Simulation summary

ordered Hf0.5Zr0.5O2 (space group No. 7), N at the O position neighboring W at the Hf position (N_{O}–W_{Hf}), ferroelectric orthorhombic phase with alternating (001) planes of Hf and Zr, q = 0, S = 1/2, at the O site neighboring 2 Hf and 1 Zr at 2.11 Å on average, near-C1 symmetry; DFT-HSE06; net spin on all the Hf atoms 0.01 electrons; net spin on all the N atoms -0.04 electrons; net spin on all the O atoms 0.20 electrons; net spin on all the W atoms 0.80 electrons; net spin on all the Zr atoms 0.03 electrons